{"compound": "Ni-Rh-Pt compound NiRh2Pt", "space_group": "I-4m2, no. 119", "method": "r2SCAN", "absorption cross section per unit volume of a small sphere in water from 400 to 700 nm [μm²/μm³]": 8.6, "absorption cross section per unit volume of a small sphere in water from 700 to 1350 nm [μm²/μm³]": 1.9}
{"compound": "neodymium platinum germanide NdPt2Ge2", "space_group": "I4/mmm, no. 139", "method": "r2SCAN", "absorption cross section per unit volume of a small sphere in water from 400 to 700 nm [μm²/μm³]": 22, "absorption cross section per unit volume of a small sphere in water from 700 to 1350 nm [μm²/μm³]": 6.4}